Simulation summary

| compound | case | functional | remark | result |
|---|---|---|---|---|
| m-hafnium oxide | P_O center, on the O site with 3 Hf neighbours at a mean 2.08 Å, net spin 0 μB at charge +1 and 1 μB at charge 0 | HSE | it has rearranged away from the named sites; a lower electronic state was found; one charge is never the lowest (negative U); the carrier changes its orbital on the way; such barriers missed their lab check, and real ones can be far lower | Marcus-theory energy barrier to electron capture, initial charge +1 0.00 eV |
| silicon | Ag_Si center, net spin 2 μB at charge +1 and 1 μB at charge 0 | HSE | the spin is unsure; the carrier changes its orbital on the way; such barriers missed their lab check, and real ones can be far lower | Marcus-theory energy barrier to electron capture, initial charge +1 1.70 eV; Marcus hole-capture barrier, q = 0 0.11 eV |
| 4H-silicon carbide | Rh_i center, net spin 2 μB at charge +1 and 1 μB at charge 0, in a metastable form at charge +1 | HISS | other motions may carry the capture; such barriers missed their lab check, and real ones can be far lower | Marcus-theory energy barrier to electron capture, initial charge +1 1.28 eV |